DFT results

Sr2Ag2NiO2Se2 (I4/mmm) | r2SCAN meta-GGA | density of states N(E) averaged over approximately E_F ± 0.2 eV: 0.183 states/eV per atom | degree of spin polarisation around E_F: -73.19 % | largest local magnetic moment (spin contribution): 1.488 μ_B